compound	functional	remark	log10 of the forward rate constant in s⁻¹ (200 °C)	log10 of the forward rate constant in s⁻¹ (300 °C)	log10 of the forward rate constant in s⁻¹ (400 °C)	log10 of the backward rate constant in s⁻¹ (300 °C, per site at unit coverages)
CH3CH2CH2CH* dissociation to CH3CH2CH2C* and H* on NiSi(010) with mixed Ni/Si termination (indexed with b < a < c)	harmonic transition-state theory on RPBE//rev-vdW-DF2	-	5.1	6.6	7.6	8.6
elementary step CH_ads → C_ads + H_ads at the Al-terminated Al3Ta(110) surface	harmonic transition-state theory on rev-vdW-DF2	this method missed its lab check on barriers	-4.7	-1.5	0.7	8.2